Calculated properties

A (100) film of TaW (about 11 Å thick, with Ti for the outermost Ta) was studied in r²SCAN, where its electronic DOS in a window of about ±0.2 eV centered on the Fermi energy equals 1.033 states/eV per atom.
The (0001) surface plane of Ru2Ir (P-3m1) (d_slab = 6.6 Å) was studied in WC, where its electronic DOS in a window of about ±0.2 eV centered on the Fermi energy equals 0.998 states/eV per atom.
Within r²SCAN, the (001) surface of δ′-Ti2N (I41/amd) (8.8 Å film) is found to have an electronic DOS in a window of about ±0.2 eV centered on the Fermi energy of 0.485 states/eV per atom.
The (100) surface plane of HfNb3Ti2C6 (C2/m) (d_slab = 19.9 Å) was studied in GGA-PBEsol, where its electronic DOS in a window of about ±0.2 eV centered on the Fermi energy equals 0.262 states/eV per atom.
Within GGA-PBE, the (10-10) surface plane of Ni2In3 (P-3m1) (d_slab = 3.8 Å) is found to have an electronic DOS in a window of about ±0.2 eV centered on the Fermi energy of 0.889 states/eV per atom.
The (100) surface plane of Ge2SiC (Pmn21) (d_slab = 9.3 Å) was studied in GGA-PBEsol, where its electronic DOS in a window of about ±0.2 eV centered on the Fermi energy equals 0.264 states/eV per atom.
PdNi2 (P-3m1) was studied in revPBE, where its electronic DOS in a window of about ±0.2 eV centered on the Fermi energy equals 1.675 states/eV per atom, its average Fermi velocity equals 2.502 10⁵ m/s, its spin polarisation in the vicinity of the Fermi level equals -77.28 % and its largest local spin magnetic moment μ_spin equals 0.751 μB.
rhombohedral Bi (R-3m) was studied in PBE+D3(BJ) (remark: doubtful), where its electronic DOS in a window of about ±0.2 eV centered on the Fermi energy equals 0.077 states/eV per atom.
The (110) surface plane of Heusler Ni2MnSn (Fm-3m) (d_slab = 4.3 Å) was studied in GGA-PBE, where its electronic DOS in a window of about ±0.2 eV centered on the Fermi energy equals 0.741 states/eV per atom, its spin polarisation in the vicinity of the Fermi level equals -16.55 % and its largest local spin magnetic moment μ_spin equals 3.792 μB.
The (001) surface plane of Nb3CN2 (Immm) (d_slab = 9.5 Å) was studied in DFT-LDA, where its electronic DOS in a window of about ±0.2 eV centered on the Fermi energy equals 0.476 states/eV per atom.
The (10-11) surface plane of SnP3 (R-3m) (d_slab = 16.3 Å) was studied in r²SCAN, where its electronic DOS in a window of about ±0.2 eV centered on the Fermi energy equals 0.171 states/eV per atom.
A (110) thin film of RuIr (approximately 8 Å thick, {100} in cubic notation, with germanium replacing the outermost iridium) was studied in DFT-LDA, where its electronic DOS in a window of about ±0.2 eV centered on the Fermi energy equals 1.238 states/eV per atom.
Within GGA-PBEsol, the (100) surface plane of WP2 (C2/m) (d_slab = 14.8 Å) is found to have an electronic DOS in a window of about ±0.2 eV centered on the Fermi energy of 0.417 states/eV per atom.
Within GGA-PBEsol, the (001) surface plane of BaSi (Cmcm) (d_slab = 10.2 Å) is found to have an electronic DOS in a window of about ±0.2 eV centered on the Fermi energy of 0.781 states/eV per atom.
The (001) surface of CoPtSi2 (P21) (4.8 Å film) was studied in GGA-PBE, where its electronic DOS in a window of about ±0.2 eV centered on the Fermi energy equals 0.587 states/eV per atom.
The (001) surface plane of Mo2CoS4 (C2/m) (d_slab = 16.1 Å) was studied in r²SCAN, where its electronic DOS in a window of about ±0.2 eV centered on the Fermi energy equals 0.541 states/eV per atom.